Computed values

Compound, Symmetry, Method, Result
Mg2Pt9Sc, P4/mmm, r2SCAN meta-GGA, imaginary dielectric function ε_2 (interband only) at 0.5 eV 49; imaginary dielectric function ε_2 (interband only) at 0.75 eV 35; imaginary dielectric function ε_2 (interband only) at 1 eV 32; imaginary dielectric function ε_2 (interband only) at 1.25 eV 30; imaginary dielectric function ε_2 (interband only) at 1.5 eV 26; imaginary dielectric function ε_2 (interband only) at 2 eV 23
F6FeSnZn, C2, r2SCAN+U, formation energy -2.46 eV/atom
LaCu4Si3, P4/mmm, r2SCAN meta-GGA, average Bader volume of La 20.1 Å3; average Bader volume of Cu 14.0 Å3; average Bader volume of Si 16.8 Å3
BiEr3Na4S8, R-3m, r2SCAN meta-GGA, average volume per atom 22.6 Å^3/atom